Calculated properties

| compound | space group | method | result |
|---|---|---|---|
| hexagonal Cs2Pt | #194 | HSE06 | theoretical smallest direct band-gap energy E_g,dir 2.59 eV; bandgap calculated with spin–orbit coupling (SOC) 2.18 eV |
| ZnSc2S4 | Fd-3m | r2SCAN+rVV10 | formation energy per atom -1.86 eV/atom |
| rhombohedral Cs2Cd2W3O12 | #146 | r2SCAN | D_calc 4.32 g cm⁻³; energy above the convex hull of competing phases 112 meV atom⁻¹; atomization energy per atom 5.31 eV/atom |
| Heusler LiPd2Ga | #225 | r2SCAN | atomic volume 13.5 Å^3/atom |